InGaZnO4 in the amorphous state, Ga atom (bonded to 4 O; 3.57 Å from the defect) at an O vacancy (charge +2; the missing O was bonded to 3 In and 1 Ga; nearest metals In at 2.2 Å, Ga at 2.2 Å, In at 2.4 Å, In at 2.9 Å and Zn at 3.5 Å) by DFT (r2SCAN) (remark: not checked against measurements; a learned potential made the glass; without the cell's charged background, about 0.2 eV higher per unit of positive charge; with the core hole its sign may differ) → Ga 1s BE shift (initial state only) vs. mean Ga BE of the defect-free film 0.41 eV, defect-induced initial-state shift in the Ga 1s binding energy of the same atom 0.07 eV